DFT results

Y6Ga2Al (Immm) (element: Al) was studied in r2SCAN, with a core hole, where its average Al 2p3/2 binding energy (core-hole method) equals 71.85 eV and its ΔEB of Al 2p3/2 (max − min over sites) equals 0.11 eV.